Hf<sub>0.5</sub>Zr<sub>0.5</sub>O<sub>2</sub>:Ga (Pca2₁, 6.25% cation-site substitution, 1.56% of O sites vacant for charge balance) (uniform switching with polar-spacer interchange, (111) film, ε<sub>biax</sub> = +1%, one quasirandom Hf<sub>15</sub>Zr<sub>15</sub>Ga<sub>2</sub>O<sub>63</sub> cell) was studied in r2SCAN (remark: the same calculation in r2SCAN+rVV10 missed its lab check; real films switch at far lower fields), where its E<sub>c</sub> (intrinsic, max. path slope, forward) equals 8.9 MV/cm and its intrinsic switching field from the maximum slope of the energy path, backward equals 5.5 MV/cm. Al,F-codoped polar orthorhombic HfO<sub>2</sub> (Pca2₁) with Al on 6.25% of cation sites and F on 3.12% of anion sites (0 GPa, one Hf<sub>30</sub>Al<sub>2</sub>O<sub>62</sub>F<sub>2</sub> quasirandom supercell, spatially uniform +P to −P switching, cross-plane oxygen motion through Pbcm) was studied in r2SCAN (remark: the same calculation in r2SCAN+rVV10 missed its lab check; real films switch at far lower fields), where its E<sub>c</sub> (intrinsic, max. path slope, forward) equals 16.5 MV/cm and its intrinsic switching field from the maximum slope of the energy path, backward equals 14.8 MV/cm.